Computed values

We ran r²SCAN on NaAlSi (space group P4/nmm) and found that its minimum aluminum–silicon bond distance d_min is 2.56 Å and its minimum sodium–silicon bond distance d_min is 3.12 Å.
We ran r²SCAN on Y2MnC2 (space group Pnma) and found that its G is 71.1 GPa, its Young's modulus E is 176 GPa, its Poisson's coefficient ν is 0.24, its D_calc is 5.46 g cm⁻³, its hydrostatic bulk modulus is 112 GPa and its A^U is 0.32.
We ran r²SCAN on Ti2TaPt (space group P42/mmc) and found that its absolute local spin moment on Ti including SOC is 0.26 μB.
We ran r²SCAN on RhAu2Sn4 (space group C2/m) and found that its Bader partial charge averaged over Rh sites is -0.76 e, its Bader partial charge averaged over Au sites is -0.84 e and its Bader partial charge averaged over Sn sites is 0.61 e.
We ran r²SCAN on CdNpF6 (space group R-3) and found that its magnetization M is 0.38 μ_B/atom.
We ran r2SCAN+rVV10 on Sr2Ni2Zn (space group R-3m) and found that its minimum nickel–zinc bond distance d_min is 2.42 Å and its minimum strontium–nickel bond distance d_min is 2.80 Å.
When NbCrSi (space group P-62m) is calculated with r²SCAN, the EFG tensor eigenvalue Vzz for Nb is -3.39 ×10²¹ V/m², the EFG asymmetry (Nb) is 0.29, the Nb quadrupolar coupling constant CQ (absolute value) is 26.2 MHz, the highest nuclear quadrupole resonance frequency of niobium is 4.34 MHz, the EFG tensor eigenvalue Vzz for Cr is -1.74 ×10²¹ V/m² and the EFG asymmetry (Cr) is 0.24.
When Ag3PuCl8 (space group C2/m) is calculated with r2SCAN+rVV10, the free-carrier plasma frequency is 0.73 eV, the rms Fermi velocity ⟨v_F²⟩^(1/2) is 0.95 ×10⁵ m/s, the ρ0 × λ is 95.8 ×10⁻¹⁶ Ω m², the plasma frequency along the direction where it is lowest is 0.47 eV, the maximum Drude plasma frequency is 0.90 eV and the ρ0λ along the best axis is 63.8 ×10⁻¹⁶ Ω m².
When ZnBeSi2N4 (space group I-4) is calculated with r²SCAN, the ∂Eg/∂p is 2.2 meV/GPa, the computed bandgap volume deformation potential αV is -0.48 eV, the computed aV (lowest direct gap) is -0.49 eV and the hydrostatic bulk modulus is 224 GPa.
When V4CN (space group P21/c) is calculated with r²SCAN, the density of states at the Fermi level is 0.53 per eV per atom.
When Sr2Ir3CuAs4 (space group P-4m2) is calculated with r²SCAN, the hyperbolic bandwidth is 0.00 eV and the average interband ε₂ between 800 and 2500 nm is 34.
When NbPt3Al2 (space group P4/mmm) is calculated with r²SCAN, the worst-axis resistivity scaling figure of merit ρ0 × λ is 13.3 ×10⁻¹⁶ Ω m².
When ScMg2Zr (space group P4mm) is calculated with r²SCAN, the density of states at the Fermi level is 0.39 per eV per atom.
When Y3MgPd3 (space group Cmcm) is calculated with r²SCAN, the worst-axis resistivity scaling figure of merit ρ0 × λ is 41.1 ×10⁻¹⁶ Ω m².
We ran r²SCAN on Pr2Ni3Ge5 (space group Ibam) and found that its C11 is 199 GPa, its C12 is 86.0 GPa, its C13 is 76.3 GPa, its C22 is 176 GPa, its C23 is 69.3 GPa and its C33 is 184 GPa.
We ran r²SCAN on MgAu4Al3 (space group I4/mmm) and found that its K0 is 125 GPa.